Simulation summary

formula  system  method  calculated E$_g$^dir [eV]
O$_4$PbS  2D slab  revPBE  3.952